Calculated properties

crystal	symmetry	case	method	remark	result
Mg<sub>5</sub>S<sub>2</sub>Se<sub>2</sub>Te	Imm2	-	LDA	-	volume 25.7 A^3/atom
vacancy-ordered double perovskite Rb<sub>2</sub>SnBr<sub>6</sub>	-	-1.5% (110) biaxial strain	PET-OMat-S+D3(BJ) (machine-learned potential)	-	energy difference ΔE with respect to the unstrained lattice 1.360 meV atom⁻¹; average in-plane stress (σ<sub>xx</sub> + σ<sub>yy</sub>)/2 (tensile > 0) -0.427 GPa
Mn<sub>2</sub>SiWO<sub>7</sub>	Cm	-	SCAN	-	magnetic moment per atom 0.91 Bohr magnetons per atom
Zn<sub>5</sub>S<sub>3</sub>Se<sub>2</sub>	R3m	-	Stillinger-Weber (force field)	-	volume 21.1 A^3/atom
La<sub>3</sub>AlC	Pm-3m	-	PBE	-	bulk modulus B<sub>0</sub> 56 GPa
GeSiO<sub>4</sub>	Cmmm	-1.5% (001) biaxial strain	PBE	without LO-TO splitting	highest-frequency Γ mode without LO–TO splitting 884 cm-1
Hf2Zr4C3N3	C2/m	-	PET-OMAD-S (machine-learned potential)	-	volume 12.1 A^3/atom
Ge3SiO8	Cmmm	+1% biaxial strain in the (001) plane	PBEsol	-	longest Ge–X distance (X = first-shell neighbor) 1.945 angstrom; relative change in the (001) interplanar spacing -0.574 %
MgCd<sub>2</sub>O<sub>3</sub>	Cmc2<sub>1</sub>	-	MACE-MPA-0 (machine-learned potential)	-	ΔE<sub>f</sub> -1.68 eV atom⁻¹
half-Heusler HfNiSi	-	-	PET-OMat-S (machine-learned potential)	-	polycrystalline longitudinal sound velocity 5.574 km/s; polycrystalline transverse sound velocity 3.204 km/s; θ<sub>D</sub> from the mean sound velocity 420.4 K
Pb<sub>2</sub>ZrTiO<sub>6</sub>	P4mm	-0.5% strain applied along the [110] axis	PBEsol	-	calculated lowest direct bandgap 2.784 eV
hcp Ru	-	pressurized to 4 GPa	GFN1-xTB (tight binding)	-	lowest zone-center optical phonon frequency (negative if imaginary) 164.2 cm-1
HfTiC2	Pmmn	+2.25% biaxial strain in the (010) plane, other dimensions held	PBE	-	near-Fermi-level density of states (DOS, window half-width ≈ 0.2 eV) 0.148 states/eV per atom; average in-plane stress (σ<sub>xx</sub> + σ<sub>yy</sub>)/2 (tensile > 0) 11.99 GPa
HgZn3S2Te2	P3m1	-	Stillinger-Weber (force field)	-	C<sub>44</sub> 23.58 GPa
LiCaMg<sub>2</sub>	P4/mmm	+2.4% (001) biaxial strain	MACE-MPA-0 (machine-learned potential)	without LO-TO splitting	highest-frequency Γ mode without LO–TO splitting 284 cm-1
Zr<sub>3</sub>N<sub>4</sub>	I-43d	-	PET-MAD-S 1.6 (machine-learned potential)	-	volume 15.8 A^3/atom